Calculated properties

InGaZnO4 (amorphous, low density, 5.24 g/cm³), O atom (bonded to 1 In, 1 Ga and 1 Zn; to 1 In, 1 Ga and 2 Zn without the defect; 2.22 Å from the defect) at an O vacancy holding one H (charge +1; as H on metal; the missing O was bonded to 2 In and 1 Ga; nearest metals In at 2.0 Å, Ga at 2.0 Å, In at 2.1 Å, Ga at 3.0 Å and In at 3.5 Å) by r²SCAN (remark: such values missed their lab check; a learned potential made the glass; the sign means little, as η is near 1) => quadrupole coupling C_Q of ¹⁷O -3.28 MHz, field-gradient asymmetry η 1